DFT results

Q: What does r²SCAN on HSE06 geometries give for a vacancy on the Si sublattice adjacent to a Ti atom occupying a Si lattice site in 4H-carborundum (4H polytype, charge -3, spin 1/2, on the hexagonal site of Si and the quasi-cubic site of Si, about C1 symmetry, nucleus: C with 3 Si at 1.80 to 1.82 Å, 3.37 Å from the atom with the most spin) (remark: rough, as it's sensitive to the k-mesh; in a test radical the isotropic part was over 25% off the all-electron value)?
A: The isotropic ¹³C hyperfine coupling a is 20.0 MHz and the axial ¹³C hyperfine coupling b (A∥ = a + 2b) is 7.00 MHz.